Calculated properties

Ga_Al point defect close to the interface of amorphous Al₂O₃ on amorphous InGa₃Zn₂O₈, 0.8 Å from interface 1 in a-Al₂O₃, coordinated by 6 O / r2SCAN meta-GGA (remark: one site in one model; shallow levels aren't counted) / lowest-formation-energy charge state across the whole amorphous InGa₃Zn₂O₈ band gap: 0.00 e